Computed values

Compound & Space group & Case & Functional & Remark & Result \\
\hline
BaMgO2 & P3121 & neutral Ba vacancy, 36-atom cell & DFT (PBEsol) & - & net spin moment of the cell 2 μB; largest spin moment on one atom 0.167 μB \\
Co$_2$NiPd$_{11}$Sb$_2$ & I4/mmm & - & r2SCAN meta-GGA & doubtful: the run may have ended in a false, metastable or unconverged electronic or spin state & density of states within about 0.4 eV of the Fermi level 1.014 states/eV per atom; spin polarisation near the Fermi level -66.07 %; energy of mixing from CoNi6Sb and CoPd6Sb in the P4/mmm structure 13.12 meV/atom \\
Zr$_5$Te$_6$ & P$\bar{3}$m1 & Pb substituting for Zr (Pb$_{Zr}$) (site 4 of 4), sublattice concentration 1/15 & r2SCAN+SOC & doubtful: it includes the strain energy of another functional's geometry & substitution energy 2.64 eV \\
In$_7$GaSe$_8$ & - & two-dimensional crystal & r2SCAN+D3(BJ)-ATM & doubtful & electron affinity 4.22 eV \\